Computed values

H at an interstitial site in amorphous In-Ga oxide (In:Ga = 1:2 at. ratio), 180-atom model no. 6, EF = E_CBM, chemical potential from ½H₂
functional: HSE06
remark: a learned potential made the glass; the activation energy is too high, to judge by measurements
formation energy of the most stable site plus percolation barrier for migration, charge +1: 0.44 eV

interstitial H in amorphous In-Ga-Sn oxide (In:Ga:Sn = 4:1:1), 155-atom sample no. 2, Fermi level at the conduction band minimum, against ½H2
functional: HSE06
remark: a learned potential made the glass; the activation energy is too high, to judge by measurements on In-Ga-Zn oxides
formation energy of the most stable site plus percolation barrier for migration, charge +1: -0.22 eV

H interstitial in 1:1:1 (In:Sn:Zn) amorphous In-Sn-Zn oxide, 150-atom model no. 2, EF = E_CBM, chemical potential from ½H₂
functional: DD-PBE0
remark: a learned potential made the glass; the activation energy is too high, to judge by measurements on In-Ga-Zn oxides
formation energy of the most stable site plus percolation barrier for migration, charge +1: 0.20 eV

hydrogen interstitial in a-In₂O₃, 180-atom model no. 1, EF = E_CBM, chemical potential from ½H₂
functional: HISS
remark: a learned potential made the glass; the activation energy is too high, to judge by measurements
formation energy of the most stable site plus percolation barrier for migration, charge +1: 0.04 eV

an O vacancy in amorphous Ga-Zn oxide (Ga:Zn = 5:1), 174-atom sample no. 5, Fermi level at the conduction band minimum, against ½O2
functional: r2SCAN
remark: a learned potential made the glass; not checked against measurements; corrected for the glass's own relaxation
formation energy of the most stable site plus percolation barrier for migration, charge +2: 4.59 eV

H interstitial in 4:1:1 (In:Ga:Zn) amorphous In-Ga-Zn oxide, 174-atom model no. 3, EF = E_CBM, chemical potential from ½H₂
functional: HISS
remark: a learned potential made the glass; the activation energy is too high, to judge by measurements
formation energy of the most stable site plus percolation barrier for migration, charge +1: 0.31 eV

interstitial H in amorphous In-W oxide (In:W = 14:1), 156-atom sample no. 1, Fermi level at the conduction band minimum, against ½H2
functional: HSE06
remark: a learned potential made the glass; the activation energy is too high, to judge by measurements on In-Ga-Zn oxides
formation energy of the most stable site plus percolation barrier for migration, charge +1: -0.10 eV

interstitial H in amorphous In-Ga oxide (In:Ga = 1:1), 180-atom sample no. 8, Fermi level at the conduction band minimum, against ½H2
functional: r2SCAN
remark: a learned potential made the glass; the activation energy is too high, to judge by measurements
formation energy of the most stable site plus percolation barrier for migration, charge +1: 0.26 eV

H at an interstitial site in amorphous In-Zn oxide (In:Zn = 2:1 at. ratio), 168-atom model no. 7, EF = E_CBM, chemical potential from ½H₂
functional: HSE06
remark: a learned potential made the glass; the activation energy is too high, to judge by measurements
formation energy of the most stable site plus percolation barrier for migration, charge +1: -0.14 eV

interstitial H in amorphous In-Sn oxide (In:Sn = 9:1), 153-atom sample no. 2, Fermi level at the conduction band minimum, against ½H2
functional: r2SCAN
remark: a learned potential made the glass; the activation energy is too high, to judge by measurements on In-Ga-Zn oxides
formation energy of the most stable site plus percolation barrier for migration, charge +1: -0.64 eV

H interstitial in 5:1:3 (In:Ga:Zn) amorphous In-Ga-Zn oxide, averaged over samples, EF at the CBM, relative to ½H₂
functional: DD-PBE0
remark: a learned potential made the glass; the activation energy is too high, to judge by measurements
formation energy of the most stable site plus percolation barrier for migration, charge +1: 0.25 eV